## BaRhCoSnSi in Imm2
vdW-DF2 results
formation energy: -0.47 eV per atom

## Si3Ge5O16 in P1, pressurized to 6 GPa
r2SCAN results
remark: doubtful
hole effective mass (harmonic mean over directions): 3.918 m_e

## Ti2C in P-3m1
r2SCAN results
mean density of states in a window of roughly ±0.2 eV centred on EF: 0.707 states/eV per atom
mean magnitude of the group velocity on the Fermi surface: 2.711 10⁵ m/s

## C3I3P3 in R-3c, pressurized to 3 GPa
optB86b-vdW results
calculated lowest direct bandgap: 1.202 eV